La2Au3Ga4Al (P-4m2) was studied in r2SCAN, where its Fermi-level DOS including spin-orbit effects equals 0.36 per eV per atom.
Li2PtIn (F-43m) was studied in r2SCAN, where its Fermi-level DOS including spin-orbit effects equals 0.34 per eV per atom.
Within r2SCAN, Sr<sub>2</sub>MgPt<sub>4</sub>In<sub>3</sub> (No. 115) is found to have a Fermi-level DOS including spin-orbit effects of 0.47 per eV per atom.
Within r2SCAN, Gd<sub>3</sub>Sn<sub>7</sub> (No. 65) is found to have a Fermi-level DOS including spin-orbit effects of 0.39 per eV per atom.
Co2RhIrSe8 (P2/m) was studied in r2SCAN, where its Fermi-level DOS including spin-orbit effects equals 0.29 per eV per atom.
LaErPdTe<sub>3</sub> (No. 11) was studied in r2SCAN+rVV10, where its Fermi-level DOS including spin-orbit effects equals 0.03 per eV per atom.
La<sub>2</sub>IrPd<sub>3</sub>Sn<sub>4</sub> (No. 115) was studied in r2SCAN, where its Fermi-level DOS including spin-orbit effects equals 0.54 per eV per atom.
Within r2SCAN, BaSr<sub>3</sub>Au<sub>4</sub> (No. 229) is found to have a Fermi-level DOS including spin-orbit effects of 0.68 per eV per atom.